When tetragonal lead tin fluoride is calculated with r2SCAN meta-GGA (remark: doubtful: it includes the strain energy of another functional's geometry), the E − E(C2221, form 1) is -28.10 meV per atom.